Simulation summary

In the lab, GeO2 (phase not stated) shows a formation enthalpy of -538 kJ/mol (298 K). When fluorite-type GeO2 is calculated with PBEsol, the heat of formation is -1.10 eV/atom.